Calculated properties

monolayer TiOI$_{2}$ (NbOI$_{2}$ type), second-lowest form kept from a search in a 1×2 cell, on the polar form's lattice, space group Pmm2 | r2SCAN+rVV10 (remark: not checked against measurements; only roughly relaxed, and may have returned to the polar or another known form) | relative energy vs. the polar state 2 meV per 8-atom cell | absolute value of the vacuum-level step across it 0.00 V | distance between the top and bottom atomic planes 3.99 Å